* monoclinic ZrO₂, F_O defect, 4e site, 3 Zr + 1 O neighbors, mean distance 2.21 Å: r2SCAN meta-GGA Bader charge of the F atom in charge state +1 -0.80 e
* amorphous indium zinc oxide with an atomic In:Zn ratio of 1:3, Zn atom (bonded to 5 O; 3.68 Å from the defect) at interstitial H (charge -1; as H on metal; nearest metals Zn at 1.6 Å, Zn at 1.8 Å, In at 2.2 Å, Zn at 2.6 Å and Zn at 3.4 Å): r2SCAN meta-GGA (remark: not checked against measurements; a learned potential made the glass; usually not the lowest form at this charge; includes a lasting rearrangement of the glass; without the cell's charged background, about 0.2 eV higher per unit of positive charge; with the core hole its sign may differ) initial-state zinc 1s core-electron binding energy minus its mean value in the film without defects -0.01 eV, initial-state Zn 1s core-level binding energy shift relative to the same atom in the defect-free structure 0.07 eV
* zinc-blende GaSb in F-43m, Ge_Sb defect, q = -1, n_def = 1 × 10²⁰ cm⁻³, no scattering by free carriers: r2SCAN + T-matrix and Boltzmann transport (remark: this method missed its lab check on dopants that give free carriers; the defect's scattering is probably a little low) average phonon-defect scattering rate at 0.5 THz 0.010 ns⁻¹, average phonon-defect scattering rate at 1 THz 0.24 ns⁻¹, average phonon-defect scattering rate at 1.5 THz 3.8 ns⁻¹, average phonon-defect scattering rate at 2 THz 16 ns⁻¹, average phonon-defect scattering rate at 3 THz 3.0 ns⁻¹
* a-Al₂O₃ with an OH site density of 7.2 sites/nm², MoO2Cl2 adsorbed on a full inhibitor layer of (dimethylamino)trimethylsilane (bound by SiMe3(NMe2) + H* → SiC3H9* + C2H7N; 2.7 per nm²), 1.11 nm² surface unit cell, gas-phase pressure of 10 Pa: transition-state theory on r2SCAN+rVV10 (remark: not checked against measurements; one patch of a glass that a learned potential made; the slab has a lower form; with estimated vibrations) common logarithm of the fraction of sites occupied by the intact molecule at equilibrium at 400 °C, disregarding reactions -8.5
* gas-phase ion-pair formation e⁻ + ZrCp(NMe2)2 → Zr(NMe2)2⁺ + Cp⁻ + e⁻: B2GP-PLYP-D3(BJ)//ωB97X-D3(BJ) (remark: not checked against measurements) reaction threshold energy from thermochemistry at 0 K 8.14 eV
* isolated neutral Ti–Mo atom pair, most stable electronic state found, E = 0 for the dissociated atoms: scalar-relativistic PBE0 (remark: not checked against measurements) interaction energy at a separation of 1.2 Å 34.29 eV, interaction energy at a separation of 1.3 Å 18.66 eV, interaction energy at a separation of 1.4 Å 9.240 eV, interaction energy at a separation of 1.5 Å 3.896 eV, interaction energy at a separation of 1.6 Å 0.816 eV, interaction energy at a separation of 1.8 Å -1.365 eV
* SiCl₄ on AlN(10-10) with every top Al capped by one OH and every top N capped by one H, 1.08 intact molecules per nm²: r2SCAN+rVV10 (remark: the surface is metastable, as it has a lower form; at best metastable, as a reacted form is lower in r2SCAN+rVV10) q_ads (Bader, net) 0.00 e, VL shift upon adsorption 1.60 eV
* Al-doped rutile TiO₂ with 2 Al replacing Ti and 1 O vacancy per 16 formula units, most energetically favorable configuration examined, (100) film with +2% biaxial misfit strain, symmetry P1, ideal rutile parent-cell axes: DFT (PBEsol) (remark: the same calculation in PBEsol on the r2SCAN+rVV10 structure missed its lab check; the rutile cell can't hold a distortion that may lower it) electronic dielectric constant along a 6.02, electronic dielectric constant ε∞ along b 6.26, high-frequency relative permittivity parallel to the c axis 7.30